Compound	Symmetry	System	Functional	Remark	Change in rigid work of separation per Zn atom relative to the pure crystal [eV]	Ideal cleavage strength (rigid separation) [GPa]	Relative change in peak traction with respect to the pure crystal [%]
elemental ruthenium	P6₃/mmc, #194	cleavage along a (0001) plane doped with Zn at Ru sites, Γ_Zn = 3.95 nm⁻² (1 per 4 primitive 2D cells), cell charge q = 0, cleaved between atomic planes spaced by 2.13 Å	DFT (r2SCAN)	not checked against measurements; r2SCAN probably overstates the clean faces' magnetism	-1.32	34.3	-13.4